First-principles data

wurtzite AlN, Ge-Ge pair (GeAl–GeAl), charge +1, spin 1/2, about Cs symmetry, nucleus: N with 3 Al at 1.90 to 1.91 Å and 1 Ge at 1.94 Å, 1.94 Å from the atom with the most spin, mean of 2 alike by HSE06 hybrid DFT (remark: this charge is never the stable one) => ¹⁴N A-tensor eigenvalue of smallest magnitude 33.5 MHz, ¹⁴N principal hyperfine coupling constant (middle by magnitude) 33.5 MHz, ¹⁴N HFC tensor principal value of greatest magnitude 42.3 MHz, part of the ¹⁴N hyperfine constant a_iso due to core-electron spin polarization -2.13 MHz
wurtzite GaN, Mn-Al pair (MnGa–AlGa), charge 0, spin 2, about Cs symmetry, nucleus: N with 1 Al at 1.87 Å, 2 Ga at 1.94 Å and 1 Mn at 2.02 Å, 2.02 Å from the atom with the most spin by HSE06 hybrid DFT => ¹⁴N A-tensor eigenvalue of smallest magnitude 1.36 MHz, ¹⁴N principal hyperfine coupling constant (middle by magnitude) 2.63 MHz, ¹⁴N HFC tensor principal value of greatest magnitude 3.98 MHz, part of the ¹⁴N hyperfine constant a_iso due to core-electron spin polarization -0.47 MHz
cubic BN, vacancy-Si pair (VN–SiB), charge 0, spin 1, about C3v symmetry, nucleus: N with 3 B at 1.55 to 1.57 Å and 1 Si at 1.85 Å, 1.85 Å from the atom with the most spin, mean of 3 alike by HSE06 hybrid DFT => ¹⁴N A-tensor eigenvalue of smallest magnitude 5.38 MHz, ¹⁴N principal hyperfine coupling constant (middle by magnitude) 5.50 MHz, ¹⁴N HFC tensor principal value of greatest magnitude 8.49 MHz, part of the ¹⁴N hyperfine constant a_iso due to core-electron spin polarization -0.83 MHz